{"formula": "ordered ZrGe0.5Si0.5O4", "sg": "No. 12", "xc": "DFT (LDA)", "mh* (harmonic average over directions) [m_0]": 1.696}